compound, symmetry, system, experiment, method, result
Cd5 Se2 Te3, No. 8, "(010) face, 9.1 Å slab", -, PET-OMAD-S+D3(BJ) (machine-learned potential), specific surface energy 0.49 J m-2
moganite (SiO2), No. 15, "(001) face, 13.7 Å slab", SiO2 (amorphous): electron affinity 0.9 eV (298 K), LDA, EA 4.99 eV
hexagonal-diamond Ge, No. 194, "(11-20) face, film thickness: 10.0 Å, termination: H", -, PBEsol, ionization energy 4.46 eV
As2 In5 P3, No. 8, "neutral vacancy on the P sublattice (site 1 of 3), 30-atom supercell", -, r²SCAN, "avg. 1NN radial relaxation around the defect (+ outward, − inward) -0.177 Å; largest atomic shift in the host crystal 0.755 Å"
As2 Ba1 Cu1 Zn1, No. 119, "Hf substituting for Ba, sublattice concentration 1/5", -, optB88-vdW, density of states N(E) averaged over approximately EF ± 0.4 eV 0.300 states/eV per atom
Al1 As2 In2 P1, No. 8, "(010) face, 4.1 Å slab", -, RPBE, EA 3.39 eV
Al3 Ga1 O6, No. 146, "Ge substituting for Al (site 2 of 3), sublattice concentration 1/12", -, PBEsol, a 4.865 Å; lattice constant c 13.22 Å; mean distance between the dopant and its 6 nearest neighbours 2.065 Å; relative variation of the volume per atom 2.130 %
Ga2 S2 Te1, No. 109, "Sn substituting for Ga, sublattice concentration 1/12", -, PBE0, computed occupied-unoccupied gap 1.449 eV; net μ_spin per cell 1 μB; highest spin moment of any atom 0.258 μB
Au1 La1, -, "(110)-oriented slab, around 10 angstroms thick, outermost lanthanum swapped out for scandium", -, PBE, density of states N(E) averaged over approximately EF ± 0.2 eV 0.943 states/eV per atom
Hf3 S6 Se2 Sn1, -, atomically thin sheet, -, rev-vdW-DF2, ionization energy 6.45 eV
Pb4TeS3, Pm-3m, -, -, PBEsol, mean atomic volume 27.9 Å3/atom
Cd3 Se1 Te2, No. 44, "(010) face, 20.2 Å slab", -, r²SCAN, EA 4.28 eV